First-principles data

Compound	Symmetry	Method	Minimum zone-centre optical phonon frequency over the two magnetic orderings [cm⁻¹]	Spin-phonon shift at the Brillouin zone centre [cm⁻¹]
cubic lithium chromium oxide	Fd-3m, cubic	r2SCAN+U	207	59